Computed values

Compound; Case; Theory; Remark; Energy of the segregated solute minus that of the solute on a substitutional site in bulk Mo [eV]
bcc Mo symmetric tilt Σ9 (221)/[1-10] GB with P solute; on the most open Mo site of the GB, 1 solute/0.89 nm²; r2SCAN; this method missed its lab check; -0.31